formula & symmetry & functional & remark & result \\
\hline
tetragonal YPd$_3$Ga$_4$ & No. 123 & r2SCAN & - & reflectivity (450 nm) 51 %; reflectivity (550 nm) 63 %; reflectivity (633 nm) 70 %; reflectivity (650 nm) 73 % \\
rhombohedral CeIr$_3$ & No. 166 & r2SCAN & - & unscreened Drude plasma frequency ħω_p 2.32 eV; smallest eigenvalue of the unscreened plasma frequency tensor 2.19 eV; lowest plasmon excitation energy 14.17 eV; plasmonic quality factor −ε$_1$/ε$_2$ at 633 nm 0.28; fraction of incident sunlight absorbed by an opaque specimen 33 %; T$_{vis}$ of a 10 nm film 15 % \\
orthorhombic Sc$_2$Au$_4$Zn$_5$ & No. 69 & r2SCAN & - & cell volume per atom 17.8 Å^3/atom \\
orthorhombic K$_2$LiAgCl$_4$ & No. 74 & r2SCAN+rVV10 shifted to the HSE06 gap & - & refractive index extrapolated to infinite wavelength 1.69; ε$_{inf}$ 2.86; real part of the complex refractive index at 589 nm 1.71; Δn (long-wavelength limit) 0.015; Δn at 589 nm 0.017; reciprocal dispersive power 45 \\
ScUF6 & Fm-3m & r2SCAN+U & - & magnetisation μ$_{0M}$ 0.21 T \\
Zr3Pd2 & P4/mbm & r2SCAN & - & CIELAB lightness 81; a* -1; CIELAB yellow-blue coordinate b* 11; chroma in the CIE L*a*b* colour space 11 \\
tetragonal Sc$_3$Mg$_2$ & No. 123 & r2SCAN & - & electron population outside the atomic regions per formula unit 0.29 \\
hexagonal Ti$_6$RhAl$_2$ & No. 189 & r2SCAN & - & average Bader volume of Ti 13.3 Å^3; average Bader volume of Rh 24.4 Å^3; average Bader volume of Al 23.0 Å^3 \\
tetragonal NiRh$_2$Pd & No. 123 & r2SCAN & - & Ni-site V$_{zz}$ -3.71 ×10²¹ V/m²; EFG asymmetry (Ni) 0.00; Ni NQCC (absolute value) 14.5 MHz; highest Ni NQR frequency 7.27 MHz; Rh-site V$_{zz}$ -1.42 ×10²¹ V/m²; EFG asymmetry (Rh) 0.00 \\
triclinic Er$_2$Co(SO$_4$)$_2$(TeO$_3$)$_2$ & No. 2 & HSE06 & 4f moments left out & max abs(m) in Co atomic spheres 2.63 μB \\
tetragonal Sc$_4$ZrRu$_5$ & No. 123 & r2SCAN & - & ratio of absorption cross-section to particle volume for a small sphere suspended in water at wavelengths of 400 to 700 nm 13 μm²/μm³; ratio of absorption cross-section to particle volume for a small sphere suspended in water at wavelengths of 700 to 1350 nm 9.5 μm²/μm³ \\
SrHfO3 & P4/mbm & r2SCAN & - & shortest Hf–O distance 2.08 Å; shortest Sr–O distance 2.63 Å \\